Calculated properties

Formula & Space group & System & Method & Remark & Result \\
\hline
Pd5AgSe & P4/mmm & - & LDA & - & mean density of states in a window of roughly ±0.4 eV centred on E_F 0.580 states/eV per atom \\
Sc4Ni5Zn & P4/mmm, No. 123 & V_{Zn}^{0}, periodic cell with 40 atoms & PBEsol & - & mean density of states in a window of roughly ±0.4 eV centred on E_F 0.640 states/eV per atom \\
Co5Ag3 & P1, No. 1 & Au_{Ag} (next to 6 Ag and 6 Co), 1 out of 12 & optPBE-vdW & - & mean density of states in a window of roughly ±0.4 eV centred on E_F 1.127 states/eV per atom; spin polarization near the Fermi level -72.73 %; total magnetization of the cell 32.93 Bohr magnetons; largest single-site spin moment (m_max) 1.687 Bohr magnetons \\
Pd2CuIn & P4/mmm, No. 123 & Fe_{Cu}, 1 out of 8 & r2SCAN & - & mean density of states in a window of roughly ±0.4 eV centred on E_F 0.300 states/eV per atom; spin polarization near the Fermi level -18.94 %; total magnetization of the cell 3.435 Bohr magnetons; largest single-site spin moment (m_max) 3.380 Bohr magnetons \\
Mn4C & Pm-3m, No. 221 & - & HSE03 & - & mean density of states in a window of roughly ±0.4 eV centred on E_F 0.605 states/eV per atom; spin polarization near the Fermi level -59.36 %; largest single-site spin moment (m_max) 4.242 Bohr magnetons \\
Rh2AgSe4 & I4_1/amd, No. 141 & Te_{Se}, 1 out of 16 & PBEsol & - & mean density of states in a window of roughly ±0.4 eV centred on E_F 0.473 states/eV per atom \\
Sc4CoZnGa2 & R-3m, No. 166 & Cd_{Zn}, 1 out of 4 & vdW-DF2 & - & mean density of states in a window of roughly ±0.4 eV centred on E_F 0.629 states/eV per atom; spin polarization near the Fermi level 4.56 %; total magnetization of the cell 2.556 Bohr magnetons; largest single-site spin moment (m_max) 1.089 Bohr magnetons \\
Mg11YCu & C2/m, No. 12 & - & PBEsol & - & mean density of states in a window of roughly ±0.4 eV centred on E_F 0.451 states/eV per atom; isotropic shear modulus μ (Hill approximation) 26.82 GPa; E_Hill 66.72 GPa; Poisson's ratio ν_H in the Hill approximation 0.244 \\
Y3Co7Si2 & C2/m, No. 12 & Al_{Si}, 1 out of 6 & PBEsol & doubtful: it relaxed to a cell whose proportions differ from the given one's by over 8% & mean density of states in a window of roughly ±0.4 eV centred on E_F 1.037 states/eV per atom; spin polarization near the Fermi level -22.06 %; total magnetization of the cell 7.514 Bohr magnetons; largest single-site spin moment (m_max) 1.134 Bohr magnetons \\
HfMoCr4 & F-43m, No. 216 & - & vdW-DF & - & mean density of states in a window of roughly ±0.4 eV centred on E_F 1.107 states/eV per atom \\
MoPtPdNi & P4mm, No. 99 & - & HSE06 & - & mean density of states in a window of roughly ±0.4 eV centred on E_F 0.539 states/eV per atom \\
Mg2Au3Ag4 & C2/m & neutral Mg interstitial, 36-atom cell & AM05 & - & mean density of states in a window of roughly ±0.4 eV centred on E_F 0.268 states/eV per atom \\
Hf2WAl3 & R-3m & Sn substituting for Al, 1 in 12 & HISS+SOC & - & mean density of states in a window of roughly ±0.4 eV centred on E_F 0.389 states/eV per atom \\
MgNi3 & P-4m2 & neutral Ni vacancy (12-fold site), 24-atom cell & HSE06 & - & mean density of states in a window of roughly ±0.4 eV centred on E_F 0.634 states/eV per atom \\
TaPt6Ga & P4/mmm, No. 123 & - & optB88-vdW & - & mean density of states in a window of roughly ±0.4 eV centred on E_F 0.324 states/eV per atom \\
Ta2CrCo & P4/mmm, No. 123 & - & SCAN+rVV10 & - & mean density of states in a window of roughly ±0.4 eV centred on E_F 0.813 states/eV per atom \\
Co21Ga2B6 & Fm-3m, No. 225 & - & r2SCAN & - & mean density of states in a window of roughly ±0.4 eV centred on E_F 0.939 states/eV per atom; spin polarization near the Fermi level -61.02 %; largest single-site spin moment (m_max) 1.975 Bohr magnetons \\
Mn10Ge3Si3 & P-62m & neutral Mn vacancy (next to 3 Ge, 2 Mn and 3 Si), 32-atom cell & r2SCAN & - & mean density of states in a window of roughly ±0.4 eV centred on E_F 0.438 states/eV per atom; spin polarization near the Fermi level -24.66 %; total magnetization of the cell 56.17 Bohr magnetons; largest single-site spin moment (m_max) 3.445 Bohr magnetons \\
Ca2NiAuN & P4/mmm & neutral Au-on-Ni antisite, 30-atom cell & LDA & - & mean density of states in a window of roughly ±0.4 eV centred on E_F 0.485 states/eV per atom \\
Nb3W4 & R3 & neutral W vacancy (site 2 of 2), 35-atom cell & optB88-vdW & - & mean density of states in a window of roughly ±0.4 eV centred on E_F 0.700 states/eV per atom \\
YScGa & P4/nmm, No. 129 & Zr_{Y}, 1 out of 8 & PBEsol & - & mean density of states in a window of roughly ±0.4 eV centred on E_F 1.246 states/eV per atom \\
La5SnGe2 & Fmmm, No. 69 & V_{La}^{0} (14-fold site), periodic cell with 32 atoms & HSE06 & - & mean density of states in a window of roughly ±0.4 eV centred on E_F 0.785 states/eV per atom \\
Ti8C4N3O & R-3m, No. 166 & O_{i}^{0}, periodic cell with 32 atoms & LDA & - & mean density of states in a window of roughly ±0.4 eV centred on E_F 0.336 states/eV per atom \\
Mo3VTeSSe6 & Pm, No. 6 & - & r2SCAN & - & mean density of states in a window of roughly ±0.4 eV centred on E_F 0.357 states/eV per atom \\